Calculated properties

| crystal | space group | functional | specific heat at constant volume at 298 K [J/g·K] |
|---|---|---|---|
| AuAs2F12 | P-1 | r²SCAN+rVV10 | 0.507 |
| Mn3K2S4 | P2/c | r²SCAN | 0.561 |
| La4O4S3 | Amm2 | r²SCAN | 0.336 |
| Sr3AsP | P2_1/c | r²SCAN+rVV10 | 0.325 |
| TlGeI3 | Pnma | r²SCAN+rVV10 | 0.187 |
| Al11O15N | P1 | r²SCAN | 0.772 |
| NiRb2O2 | I4/mmm | r²SCAN+U | 0.421 |
| AlNiY3S7 | P6_3 | r²SCAN | 0.467 |
| CrCu2S4 | I-42m | r²SCAN+rVV10 | 0.493 |
| Zn3MgSe4 | I-42m | r²SCAN | 0.350 |
| Y2ScIn3Se6 | C2/m | r²SCAN+rVV10 | 0.279 |
| Ba2SeS | R-3m | r²SCAN+rVV10 | 0.251 |
| CuNbO3F | P-1 | r²SCAN | 0.517 |
| tribarium tungstate (Ba3WO6) | P-1 | r²SCAN | 0.301 |
| Cu3Mg2SbO6 | R-3c | r²SCAN | 0.497 |
| Ca3YRhO6 | R-3c | r²SCAN | 0.546 |
| Zn2AgBO4 | I-42m | r²SCAN | 0.456 |
| magnesium selenide (MgSe) | R3m | r²SCAN+rVV10 | 0.443 |
| Sn2MgK2S6 | C2/m | r²SCAN+rVV10 | 0.474 |
| Mg2TaN3 | Cmc21 | r²SCAN | 0.394 |
| sodium calcium pyrophosphate (Na2CaP2O7) | P-1 | r²SCAN | 0.797 |
| Zr2O9As2 | C2/m | r²SCAN | 0.493 |
| Al4BaAs2O12 | I4/m | r²SCAN | 0.533 |
| LaPN2 | C2/c | r²SCAN | 0.388 |
| sodium gallium hydride (NaGaH4) | Cmcm | r²SCAN | 0.868 |
| Mg4As2O | I4/mmm | r²SCAN | 0.588 |
| CaSn(H2PO2)6 | R-3 | r²SCAN+rVV10 | 0.748 |
| VHg3S2F6 | C2/m | r²SCAN+U+rVV10 | 0.312 |
| AgScP2O7 | C2 | r²SCAN | 0.559 |
| AlGaMgO4 | P4_122 | r²SCAN | 0.655 |
| Zn2CoTeO6 | C2/c | r²SCAN+U | 0.457 |
| Co5V4As5 | I-4 | r²SCAN | 0.355 |